Simulation summary

| crystal | symmetry | system | functional | remark | minimum Zn–O interatomic distance in charge state +2 [Å] | off-centre displacement of the Zn atom at charge +2 [Å] | minimum Zn–O interatomic distance in charge state +1 [Å] | off-centre displacement of the Zn atom at charge +1 [Å] | minimum Zn–O interatomic distance in charge state 0 [Å] | off-centre displacement of the Zn atom at charge 0 [Å] |
|---|---|---|---|---|---|---|---|---|---|---|
| monoclinic ZrO2 | P21/c | Zn on Zr's site | DD-RSH-CAM | this charge state isn't settled | 1.97 | 0.82 | 1.99 | 0.56 | 2.00 | 0.31 |